First-principles data

| crystal | symmetry | case | theory | energy of substitution [eV] |
|---|---|---|---|---|
| Ti₆Ta₂Si₅Ge₃ | Pm | Nb on the Ta site (Nb_{Ta}) (next to 3 Ge, 5 Si, 2 Ta and 2 Ti), 1/4 substitution | DFT-PBEsol | -0.23 |
| NiPdSr₂As₄ | Pm | Cd on the Pd site (Cd_{Pd}), 1/4 substitution | DFT-PBEsol | 1.39 |